DFT results

[optB88-vdW] C₈H₆Te₂ in P2₁/c, #14: calculated band gap = 2.0 eV